Simulation summary

Formula & Symmetry & Case & Method & Result \\
\hline
orthorhombic ordered AgTe₀.₅S₀.₅ & Cmc2₁ & neutral Hᵢ center, 32-atom cell, μi = μi(pure element) & PBEsol & formation enthalpy 0.31 eV \\
cubic MgCu₄In & F4̄3m & Zn_In center, 1 in every 4 substituted & LDA & substitution energy E_sub 0.44 eV \\